r2SCAN gives W$_{2}$IrRh in Pmma ((2,2) superlattice) a density of 18.56 g/cm³, a mean distance to the nearest neighbour of 2.714 Å, a lattice constant a of 4.457 Å, a lattice constant b of 11.04 Å, a lattice constant c of 4.822 Å and a mean distance from Ir to its 12 nearest neighbours of 2.762 Å.

r2SCAN gives Ta$_{2}$Te$_{2}$Se$_{3}$S$_{3}$ in C2 ((2,2) superlattice) (remark: doubtful: it includes the strain energy of another functional's geometry) a formation energy of -0.5 eV/atom.

HSE06 gives TiO$_{2}$ in I4$_{1}$/amd an electron effective mass of 0.91 m_e. Measurements on TiO2 (anatase, I41/amd) find an electron mass of 1 m_e (approximate).

PET-OMAD-S (machine-learned potential) gives ZrCuGeP in P4/nmm a formation energy of -0.8 eV/atom.